formula; symmetry; case; theory; remark; substitutional energy [eV]
H2Cu3O2F4; P21/c; N substituting for O, 1 in 8; MACE-MPA-0 (machine-learned potential); not the ground state; 3.32
Zn₃HgSeTe₃; Amm2, No. 38; substitutional Al impurity at the Zn site (AlZn) (next to 1 Se and 3 Te), substituted fraction x = 1/12; SG4; doubtful: it includes the strain energy of another functional's geometry; 0.65
Ta2PdS6; C2/m; Te substituting for S (site 2 of 3), 1 in 18; rev-vdW-DF2; doubtful: it includes the strain energy of another functional's geometry; 1.36
Pd₁₄ZnAl intermetallic; P4/mmm, No. 123; substitutional Pt impurity at the Pd site (PtPd) (site 1 of 5), substituted fraction x = 1/28; DFT (r2SCAN); -; 0.00